DFT results

wurtzite GaN (P63mc), Rh on Ga's site, charge 0, spin 1, about C3v symmetry, nucleus: Ga with 4 N at 1.94 to 1.96 Å, 3.15 Å from the atom with the most spin, mean of 3 alike by r²SCAN on HSE06 geometries (remark: the isotropic part lacks core polarization; in a test radical the isotropic part was over 25% off the all-electron value) -> ⁶⁹Ga isotropic hyperfine coupling -14.1 MHz, dipolar hyperfine coupling T(⁶⁹Ga) (A∥ = A_iso + 2T) 0.69 MHz